With r2SCAN+rVV10, we obtain for the reaction Si-CH3 + HF → Si-F + CH4 of one molecule with one Si-CH3 bond in amorphous carbon-doped silicon oxide (SiCOH) with a methyl/Si molar ratio of one third (represented by Si₃₀C₁₀O₅₅H₃₀) (one reaction site chosen for a low transition state (1.83 Å bond, attacked Si with 3 O and 1 C nearest neighbors, leaving C with 3 H and 1 Si at 109°, 111° and 113° to the bond), evaluated in the pre-reaction complex) (remark: the glass is a bond-switching model) a Si–C distance (attacked atom to leaving atom) of 1.83 Å, a Si–F_mol distance at the attacked Si of 3.50 Å, a distance d(F–H) between the molecule's F and the H being transferred of 0.96 Å and a distance d(C–H) between the leaving and transferred atoms of 3.05 Å. With r2SCAN+rVV10, we obtain for the reaction Si-CH3 + H2 → Si-H + CH4 of one molecule with one Si-CH3 bond in porous organosilicate glass (SiCOH) with a CH3:Si ratio of 2:3 (Si₂₇C₁₈O₄₅H₅₄ model) (for a single bond of 1.84 Å chosen as representative, the attacked Si having 3 O and 1 C nearest neighbours and the leaving C having 3 H and 1 Si at 111°, 111° and 111° to the bond, molecule adjacent prior to reaction) (remark: the glass is a bond-switching model) a Si–C distance (attacked atom to leaving atom) of 1.84 Å, a distance of the molecule's attacking hydrogen atom from the attacked silicon atom of 3.94 Å, a H···H distance (attacking atom of the molecule to transferred atom) of 0.75 Å and a distance d(C–H) between the leaving and transferred atoms of 3.25 Å. Calculations on the reaction Si-CH3 + CH3OH → Si-OCH3 + CH4 of one molecule with one Si-CH3 bond in a-SiCN:H (39 at.% H, Si₃₆N₂₂C₂₈H₅₄) (for a single bond of 1.87 Å chosen as representative, the attacked Si having 1 N and 3 C nearest neighbours and the leaving C having 3 H and 1 Si at 111°, 111° and 112° to the bond, molecule adjacent prior to reaction) with r2SCAN+rVV10 (remark: the glass is a bond-switching model) yield a Si–C distance (attacked atom to leaving atom) of 1.87 Å, a Si–O_mol distance at the attacked Si of 4.09 Å, a distance d(O–H) between the molecule's O and the H being transferred of 0.98 Å and a distance d(C–H) between the leaving and transferred atoms of 4.39 Å. With r2SCAN+rVV10, we obtain for the reaction Si-C + NH3 → Si-NH2 + H-C of one molecule with one Si-C bond in amorphous SiBCN with 8% H (modelled as Si28B24N54C8H10) (at one 1.88 Å bond picked as typical, with the attacked Si bonded to 3 N and 1 C, and the leaving C to 1 B and 3 Si at angles of 77°, 99° and 115° to the bond, with the molecule beside it, before it reacts) (remark: the glass is a bond-switching model; other bonds change too) a Si–C distance (attacked atom to leaving atom) of 1.87 Å, a Si–N_mol distance at the attacked Si of 3.29 Å, a distance d(N–H) between the molecule's N and the H being transferred of 1.03 Å and a distance d(C–H) between the leaving and transferred atoms of 5.10 Å. With r2SCAN+rVV10, we obtain for the reaction Si-C + NH3 → Si-NH2 + H-C of one molecule with one Si-C bond in amorphous SiOCN containing 11 atomic percent hydrogen (modeled as Si₄₀O₄₀N₁₈C₁₀H₁₄) (at one 1.89 Å bond picked for a low transition state, with the attacked Si bonded to 2 O, 1 N and 1 C, and the leaving C to 2 H and 2 Si at angles of 101°, 111° and 118° to the bond, with the molecule beside it, before it reacts) (remark: the glass is a bond-switching model) a Si–C distance (attacked atom to leaving atom) of 1.89 Å, a Si–N_mol distance at the attacked Si of 4.48 Å, a distance d(N–H) between the molecule's N and the H being transferred of 1.02 Å and a distance d(C–H) between the leaving and transferred atoms of 2.98 Å. Calculations on the reaction Si-C + H2O → Si-OH + H-C of one molecule with one Si-C bond in amorphous silicon oxycarbide with 9% C and no H (modelled as Si42C10O64) (at one 1.94 Å bond picked for a low transition state, with the attacked Si bonded to 3 O and 1 C, and the leaving C to 4 Si at angles of 106°, 110° and 114° to the bond, with the molecule beside it, before it reacts) with r2SCAN+rVV10 (remark: the glass is a bond-switching model) yield a Si–C distance (attacked atom to leaving atom) of 1.95 Å, a Si–O_mol distance at the attacked Si of 2.88 Å, a distance d(O–H) between the molecule's O and the H being transferred of 0.97 Å and a distance d(C–H) between the leaving and transferred atoms of 3.92 Å. Calculations on the reaction Si-CH3 + H2 → Si-H + CH4 of one molecule with one Si-CH3 bond in a-SiC:H (42 at.% H, Si₄₀C₄₄H₆₀) (at one 1.88 Å bond picked as typical, with the attacked Si bonded to 4 C, and the leaving C to 3 H and 1 Si at angles of 106°, 108° and 120° to the bond, with the molecule beside it, before it reacts) with r2SCAN+rVV10 (remark: the glass is a bond-switching model) yield a Si–C distance (attacked atom to leaving atom) of 1.88 Å, a distance of the molecule's attacking hydrogen atom from the attacked silicon atom of 4.12 Å, a H···H distance (attacking atom of the molecule to transferred atom) of 0.75 Å and a distance d(C–H) between the leaving and transferred atoms of 3.54 Å. With r2SCAN+rVV10, we obtain for the reaction Si-C + HCl → Si-Cl + H-C of one molecule with one Si-C bond in OSG (SiCOH) with a Si-CH₂-Si to Si-O-Si ratio of 1:3 (Si₃₂C₁₆O₄₈H₃₂ cell) (post-reaction structure, single representative site, starting from Si-C length 1.86 Å, attacked Si coordination 2 O + 2 C, leaving C coordination 2 H + 2 Si, angles at C of 107, 110 and 115 deg to the bond) (remark: the glass is a bond-switching model) a Si–C distance (attacked atom to leaving atom) of 3.37 Å, a Si–Cl_mol distance at the attacked Si of 2.08 Å, a distance d(Cl–H) between the molecule's Cl and the H being transferred of 2.86 Å and a distance d(C–H) between the leaving and transferred atoms of 1.09 Å.